Q: What does r²SCAN give for an excess helium atom in a-Ti₃₇Al₂₇C₃₆ (averaged over supercells, no ZPE correction) (remark: not checked against measurements; a site's energy may be too low, if the glass itself settled; a cell of the glass isn't fully settled; the settled glass's own saddles weren't calculated, which makes the barrier unsure; a most stable site has a host atom moved to another place, and a lower one may have been missed; for H in metallic glasses such barriers are mostly above the measured ones; a learned potential made the glass)?
A: The activation energy of the diffusion coefficient is 1.42 eV.

Task: estimate the r2SCAN+rVV10//rev-vdW-DF2 result for the reaction O2* → 2 O* on Rh(211) precovered with 1.7 (MeCp) per nm² (1.78 nm² cell) (remark: the same calculation in rev-vdW-DF2 missed its lab check on clean surfaces' barriers; the layer has a lower arrangement that the search missed; counts from the reactant's rearranged layer; the top may be too high, as its layer is in a higher form than the reactant's; any barrier to entering the layer is left out; the slab's lower magnetic state isn't used).
Answer: transition-state energy referenced to the vapor-phase reactant -2.05 eV